r²SCAN run on Ca3La2Pb3 (space group P63/mcm) finished: magnetization M = 0.0 μB per atom
PBE run on U3IrSb4 (space group I-42d) finished: magnetization M = 0.7 μB per atom
r2SCAN+rVV10 run on ZrNI (space group P-3m1) finished: magnetization M = 0.0 μB per atom
r²SCAN run on HfTi8C (space group R3m) finished: magnetization M = 0.0 μB per atom
r²SCAN run on Tl2Ba2CaCu2O8 (space group I4/mmm) finished: magnetization M = 0.0 μB per atom
r2SCAN+rVV10 run on LiAuI2 (space group P3221) finished: magnetization M = 0.0 μB per atom
r²SCAN run on Lu2(CN2)3 (space group R-3c) finished: magnetization M = 0.0 μB per atom
r²SCAN run on NbBeB (space group P-6m2) finished: magnetization M = 0.0 μB per atom